Calculated properties

Within HISS, LiScSTe (P3m1) is found to have a lowest Γ-point phonon frequency excluding acoustic modes (imaginary reported as negative) of 119.8 1/cm.